Simulation summary

Task: estimate the rVV10 result for a 2D sheet of hexagonal NbSe2 (niobium diselenide) in P6_3/mmc (1 layer) (remark: doubtful: it includes the strain energy of another functional's geometry).
Answer: ΔEf -0.7 eV per atom

Q: What does r2SCAN meta-GGA give for the (110) surface of tetragonal RuCoAl2 intermetallic in P4/mmm (8.2 Å film) (remark: doubtful: it includes the strain energy of another functional's geometry)?
A: The surface energy γ is 2.5 J/m^2.

Q: What does MEAM (force field) give for the (001) fcc zirconium surface (11.2 Å film)?
A: The surface energy γ is 2.5 J/m^2.
Experiment gives Zr (α (hcp), P63/mmc) a mean surface energy of 1.9 J/m².

Q: What does DFT-LDA give for trigonal indium aluminum arsenide In2AlAs3 in P3m1?
A: The calculated occupied-unoccupied gap is 0.018 eV.

Task: estimate the CHGNet 0.3.0 (machine-learned potential) result for the (11-20) rhombohedral Hg1 Se1 Te1 Zn1 surface in R3m (6.6 Å film).
Answer: surface energy γ 0.1 J/m^2

Task: estimate the DFT (PBE) result for the (110) tetragonal aluminum scandium gallium nitride AlScGaN3 surface in I4mm (6.5 Å film).
Answer: ionization energy 4.1 eV

Q: What does PET-OMat-S (machine-learned potential) give for cubic copper nickel rhodium sulfide CuNiRh4S8 in F-43m?
A: The incompressibility is 112 GPa.

Task: estimate the DFT (PBE) result for a slab model of the (10-10) surface of Ti (titanium) (about 11 Å thick).
Answer: calculated VBM–CBM gap 0.0 eV